Computed values

compound	symmetry	system	functional	result
C4H12Cl2CoN20	P4nc, no. 104	-	PBEsol+SOC	largest spin moment on one atom 0.879 μB; largest orbital moment on one atom, in size 0.004 μB
Fe6Ga2N	P4/mmm	+2.4% biaxial strain in the (001) plane	DFT-HSE06	largest spin moment on one atom 2.857 μB